First-principles data

PBEsol ΔSCF on r²SCAN geometries gives a Be-for-Ga substitution next to a Li interstitial in monoclinic gallium(III) oxide (charge 0, on the Ga site with 4 O at 1.84 to 1.87 Å, atom: O with 1 Be at 1.59 Å, 1 Li at 1.79 Å and 2 Ga at 1.97 Å, 1.6 Å from the defect) (remark: such values missed their lab check) an O 1s core-level shift relative to the same site in the perfect crystal of 0.16 eV and an O 1s binding energy minus its site-averaged value in the defect-free lattice of -0.06 eV. r²SCAN ΔSCF on r²SCAN+rVV10 geometries gives an O atom (in a molecule with no bond to the surface; bonded to C and Si; accepting 2 H bonds from O) of intact adsorbed SiMe3(OEt) on hydroxylated α-Al2O3 (0001) facet with bridge-bonded OH at a surface concentration of 15.3/nm² (surface concentration Γ = 0.73 nm⁻²) (remark: not checked against measurements) a core-level O 1s binding-energy shift (relative to O bonded to C and Si in gaseous SiMe3(OEt)) of -0.53 eV, an initial-state part of the O 1s shift (relative to O bonded to C and Si in gaseous SiMe3(OEt)) of 0.43 eV and a final-state (screening) part of the O 1s shift (relative to O bonded to C and Si in gaseous SiMe3(OEt)) of -0.96 eV.